r2SCAN run on Zn4SeS3 (P-43m, #215), Gd_Zn defect, ordered phase of the alloy finished: Bader charge on Gd for defect charge state q = +1 = 1.90 e, Bader charge on Gd for defect charge state q = -1 = 1.78 e